As measured, KClO4 (Pnma) has a formation enthalpy of -434 kJ/mol (298 K). We ran PBE0 on orthorhombic KClO4 and found that its formation energy is -0.64 eV/atom.